Computed values

InNi2Ca2 (C2/c) by r²SCAN -> Ni 3d orbital occupancy per atom 9.0, occupied Ni 3d band centre relative to E_F -1.53 eV, In 5s orbital occupancy per atom 1.5, occupied In 5s band centre relative to E_F -5.82 eV, In 5p orbital occupancy per atom 3.0, occupied In 5p band centre relative to E_F -2.24 eV